Computed values

Task: estimate the PBEsol result for hexagonal Ru6YLaSi4 [P6/mmm].
Answer: density of states within about 0.4 eV of the Fermi level 0.830 states/eV per atom

Q: What does AM05 give for substitutional Zn on the Si site (Zn(Si)) in orthorhombic ordered TiSi0.5Ge0.5 [Pmmm] (1-in-8 replacement)?
A: The density of states within about 0.4 eV of the Fermi level is 0.637 states/eV per atom.

Task: estimate the WC result for Ga substituting for Si (3-fold site) in Si2CGe [R3m] (1 in 14) (remark: doubtful).
Answer: density of states within about 0.4 eV of the Fermi level 0.199 states/eV per atom

Q: What does vdW-DF2 give for trigonal WTaSSe3 [P3m1] (remark: doubtful)?
A: The density of states within about 0.4 eV of the Fermi level is 0.416 states/eV per atom.

Task: estimate the PBEsol result for neutral Si on the Sn site (Si(Sn)) in trigonal ordered Si0.5Ge0.25Sn0.25 [P3m1] (36 atoms/cell).
Answer: density of states within about 0.4 eV of the Fermi level 0.086 states/eV per atom

Q: What does PBEsol give for β-brass (ZnCu) [Pm-3m]?
A: The density of states within about 0.4 eV of the Fermi level is 0.253 states/eV per atom.

Task: estimate the rVV10 result for a neutral Te vacancy (V(Te)) (site 1 of 4) in monoclinic MoZrTe4 [P2_1/m] (24 atoms/cell).
Answer: density of states within about 0.4 eV of the Fermi level 0.541 states/eV per atom

Task: estimate the vdW-DF result for substitutional Br on the S site (Br(S)) (site 3 of 3) in trigonal WNbS3Se [P3m1] (8.33% Br doping).
Answer: density of states within about 0.4 eV of the Fermi level 0.473 states/eV per atom

Task: estimate the PBE+D3(BJ) result for neutral S on the W site (S(W)) in rhombohedral WNbS4 [R3m] (24 atoms/cell).
Answer: density of states within about 0.4 eV of the Fermi level 0.517 states/eV per atom

Q: What does PBE+D3(BJ) give for trigonal ordered SnS1.5Te0.5 [P3m1]?
A: The density of states within about 0.4 eV of the Fermi level is 0.253 states/eV per atom.

Q: What does LDA give for substitutional Cd on the Ga site (Cd(Ga)) in orthorhombic AlGaNP [Pmm2] (1-in-8 replacement)?
A: The density of states within about 0.4 eV of the Fermi level is 0.121 states/eV per atom.

Task: estimate the PBE result for a two-dimensional crystal of Sn2GeTe3Se3.
Answer: density of states within about 0.4 eV of the Fermi level 0.389 states/eV per atom and energy of mixing from Sn2GeSe6 and Sn2GeTe6 as such sheets 26.98 meV/atom